Simulation summary

reaction Ru(cod)(CO)3* → Ru(CO)3* + cod* on Ru(0001), cod: 1,5-cyclooctadiene
functional: harmonic transition-state theory on RPBE//rev-vdW-DF2
log10 of the site-normalized backward rate constant in s⁻¹ at unit coverages, 300 °C: -6.0
log10 of the reactive sticking coefficient at 300 °C: -12.8

elementary step *Zn(C₂H₅)₂F + *MoOF₃ → *MoO(C₂H₅)F₃ + *Zn(C₂H₅)F on the Mo(110) surface
functional: harmonic transition-state theory on RPBE//rev-vdW-DF2
remark: the barrier may be far too high, as the path may not begin at the reactant's lowest pose; only an estimate, as no saddle converged
log10 of the site-normalized backward rate constant in s⁻¹ at unit coverages, 300 °C: 4.4

Langmuir-Hinshelwood step hfac* + NH₃* → Hhfac* + NH₂* on Rh(211), Hhfac: hexafluoroacetylacetone (enol), hfac: hexafluoroacetylacetonate
functional: harmonic transition-state theory on RPBE//rev-vdW-DF2
log10 of the site-normalized backward rate constant in s⁻¹ at unit coverages, 300 °C: 0.7

the reaction H2* + Cl* → HCl* + H* on Al-terminated θ-CuAl2(001) precovered with 9.6 Cl per nm², 1.46 nm² cell
functional: harmonic transition-state theory on r2SCAN+rVV10//rev-vdW-DF2
remark: the same calculation in rev-vdW-DF2 missed its lab check on clean surfaces' barriers; the surface itself rearranges; the layer has a lower arrangement that the search missed; the barrier may be too high, as the path starts above the reactants' lowest state; may include a further rebuilding of the surface
log10 of the site-normalized backward rate constant in s⁻¹ at unit coverages, 300 °C: 4.9

the reaction cyclo[CH(SiI)CHCHCHCH]* → cyclo[CH(Si)CHCHCHCH]* + I* on Si-terminated hexagonal MoSi2(10-11)
functional: harmonic transition-state theory on RPBE//rev-vdW-DF2
remark: the surface itself rearranges
log10 of the site-normalized backward rate constant in s⁻¹ at unit coverages, 300 °C: 4.4

TiF₂* dissociation into TiF* and F* on the Si-terminated C49-TiSi₂(021) surface (a < c < b)
functional: harmonic transition-state theory on r2SCAN+rVV10//rev-vdW-DF2
remark: the same calculation in rev-vdW-DF2 missed its lab check on barriers
log10 of the site-normalized backward rate constant in s⁻¹ at unit coverages, 300 °C: 7.5

H₂O(a) + Cl(a) → HCl(a) + OH(a) step on a β-Mo₂N(001) slab with both Mo and N in the terminating layer
functional: harmonic transition-state theory on r2SCAN+rVV10//rev-vdW-DF2
remark: the same calculation in rev-vdW-DF2 missed its lab check on barriers
log10 of the site-normalized backward rate constant in s⁻¹ at unit coverages, 300 °C: 12.9

the reaction SiCl3F* → SiCl2F* + Cl* on Si-terminated Mo5Si3(110)
functional: harmonic transition-state theory on RPBE//rev-vdW-DF2
log10 of the site-normalized backward rate constant in s⁻¹ at unit coverages, 300 °C: -1.7
log10 of the reactive sticking coefficient at 300 °C: -13.4